When a Ge_Bi center in rhombohedral bismuth triselenide [R-3m, rhombohedral] is calculated with DD-RSH-CAM, the shortest Ge–Se bond length, q = +1 is 2.39 angstrom, the Ge dopant offset from the lattice site at q = +1 is 0.69 angstrom, the shortest Ge–Se bond length, q = -1 is 2.67 angstrom and the Ge dopant offset from the lattice site at q = -1 is 0.01 angstrom.